{"formula": "MoCrB2", "sg": "I-4m2", "xc": "r2SCAN meta-GGA", "mean atomic volume [Å³ per atom]": 9.4}
{"formula": "Sn5Sb4As", "sg": "I4/mmm", "xc": "r2SCAN+rVV10", "mean atomic volume [Å³ per atom]": 27.5}
{"formula": "InGeMoO6", "sg": "P42nm", "xc": "r2SCAN+U", "mean atomic volume [Å³ per atom]": 11.0}
{"formula": "NaNiPdO4", "sg": "Imma", "xc": "r2SCAN+U", "mean atomic volume [Å³ per atom]": 11.3}
{"formula": "Ba3PtP", "sg": "P21/c", "xc": "r2SCAN+rVV10", "mean atomic volume [Å³ per atom]": 34.3}
{"formula": "BaSrZnTe3", "sg": "Pnma", "xc": "r2SCAN+rVV10", "mean atomic volume [Å³ per atom]": 34.3}
{"formula": "Sc3Cu4Si4", "sg": "Immm", "xc": "r2SCAN meta-GGA", "mean atomic volume [Å³ per atom]": 14.9}
{"formula": "Pd2AgAs", "sg": "P4/mmm", "xc": "r2SCAN meta-GGA", "mean atomic volume [Å³ per atom]": 16.0}